DFT results

Q: What does HSE06 on r2SCAN geometries give for an O atom (bonded to 2 Ga and 1 Zn; to 1 Ga and 2 Zn without the defect; 3.70 Å from the defect) at interstitial H (charge +1; as a hydroxyl; nearest metals Ga at 2.3 Å, Zn at 2.4 Å, Zn at 2.6 Å, In at 2.8 Å and In at 2.8 Å) in amorphous-phase InGaZnO4 (remark: such values missed their lab check; a learned potential made the glass; includes a lasting rearrangement of the glass; the sign means little, as η is near 1)?
A: The C_Q(¹⁷O) is 4.75 MHz.